Computed values

Compound & Case & Theory & Remark & Result \\
\hline
Ta(CH$_{2}$)(CH$_{3}$)$_{2}$Cl$_{2}$ + NH$_{3}$ abstraction channel of the gas-phase Ta(CH$_{3}$)$_{3}$Cl$_{2}$ + NH$_{2}$ reaction & - & r2SCAN-D4//ωB97X-D3(BJ) & the same calculation in ωB97M-V missed its lab check on activation energies & ΔH‡(298 K) relative to separated reactants on the doublet surface 4.1 kJ/mol \\
the gas-phase protolysis Rh(EtCp)(CO)2 + HBr → RhBr(CO)2 + EtCpH & EtCpH: 1-ethylcyclopentadiene & r2SCAN-D4//ωB97X-D3(BJ) & the same calculation in ωB97M-V missed its lab check on activation energies; the saddle lies below the separated products & activation enthalpy at 298 K relative to the separated reactants on the singlet surface 58.5 kJ/mol \\